Simulation summary

We ran r2SCAN+rVV10 on PhSH adsorbed on β-Si3N4(0001) with 6.0 NH2 and 6.0 NH per nm² (molecularly adsorbed at 0.67 per nm²) and found that its adsorption-induced deformation energy of the surface is 0.05 eV, its adsorbate deformation energy is 0.02 eV, its adsorbate-slab interaction energy, excluding deformation energies is -0.63 eV and its non-local van der Waals contribution to the adsorption energy is -0.32 eV.

We ran r2SCAN+rVV10 on H2O2 adsorbed on bare anatase TiO2(101) (coverage 0.86 per nm², intact) and found that its adsorption-induced deformation energy of the surface is 0.24 eV, its adsorbate deformation energy is 0.09 eV, its adsorbate-slab interaction energy, excluding deformation energies is -1.42 eV, its non-local van der Waals contribution to the adsorption energy is -0.17 eV, its zero-point energy change upon adsorption (ΔZPE) is 0.08 eV and its highest adsorbate harmonic frequency is 3575 cm-1.

When HCl/Ge(111):H, with each top-layer Ge bonded to a single H (molecularly adsorbed at 0.80 per nm²) is calculated with r2SCAN+rVV10, the adsorption-induced deformation energy of the surface is 0.01 eV, the adsorbate deformation energy is 0.00 eV, the adsorbate-slab interaction energy, excluding deformation energies is -0.14 eV, the non-local van der Waals contribution to the adsorption energy is -0.08 eV, the zero-point energy change upon adsorption (ΔZPE) is 0.02 eV and the highest adsorbate harmonic frequency is 2783 cm-1.

When HfCl4 on clean amorphous InGaZnO4 (molecularly adsorbed at 0.86 per nm²) is calculated with r2SCAN+rVV10 (remark: one small patch, and a learned potential made the glass), the adsorption-induced deformation energy of the surface is 1.30 eV, the adsorbate deformation energy is 2.57 eV, the adsorbate-slab interaction energy, excluding deformation energies is -7.68 eV, the non-local van der Waals contribution to the adsorption energy is -0.59 eV, the zero-point energy change upon adsorption (ΔZPE) is 0.03 eV and the highest adsorbate harmonic frequency is 366 cm-1.

When DEZn adsorbed on clean Cu(100) (molecularly adsorbed at 0.99 per nm²) is calculated with r2SCAN+rVV10, the adsorption-induced deformation energy of the surface is 0.09 eV, the adsorbate deformation energy is 0.59 eV, the adsorbate-slab interaction energy, excluding deformation energies is -2.24 eV and the non-local van der Waals contribution to the adsorption energy is -0.56 eV.

When CO adsorbed on amorphous SiO2 with 4.1 OH per nm² (coverage 0.69 per nm², intact) is calculated with r2SCAN+rVV10 (remark: one small patch, and a learned potential made the glass; the surface is metastable, as it has a lower form), the adsorption-induced deformation energy of the surface is 0.01 eV, the adsorbate deformation energy is 0.00 eV, the adsorbate-slab interaction energy, excluding deformation energies is -0.34 eV, the non-local van der Waals contribution to the adsorption energy is -0.11 eV, the zero-point energy change upon adsorption (ΔZPE) is 0.03 eV and the highest adsorbate harmonic frequency is 2225 cm-1.

We ran r2SCAN+rVV10 on clean alpha-phase MoO3(010) substrate after ZrCl4 adsorption (molecularly adsorbed at 0.77 per nm²) and found that its adsorption-induced deformation energy of the surface is 0.07 eV, its adsorbate deformation energy is 0.18 eV, its adsorbate-slab interaction energy, excluding deformation energies is -0.87 eV, its non-local van der Waals contribution to the adsorption energy is -0.38 eV, its zero-point energy change upon adsorption (ΔZPE) is 0.02 eV and its highest adsorbate harmonic frequency is 405 cm-1.

When N2O on Ru(0001) with one hcp-hollow O per four surface Ru atoms in a (2×2) arrangement (molecularly adsorbed at 0.99 per nm²) is calculated with r2SCAN+rVV10 (remark: at best metastable, as a reacted form is lower in r2SCAN+rVV10), the adsorption-induced deformation energy of the surface is 0.04 eV, the adsorbate deformation energy is 0.00 eV, the adsorbate-slab interaction energy, excluding deformation energies is -0.91 eV, the non-local van der Waals contribution to the adsorption energy is -0.21 eV, the zero-point energy change upon adsorption (ΔZPE) is 0.02 eV and the highest adsorbate harmonic frequency is 2380 cm-1.